tetragonal C₂CuNa [P4/mmm] by SCAN -> effective mass of electrons 0.34 mₑ
cubic Ag₃Ga [Pm3̄m], (111) in-plane biaxial strain of +0.8% by PBEsol -> calculated E_g 0.00 eV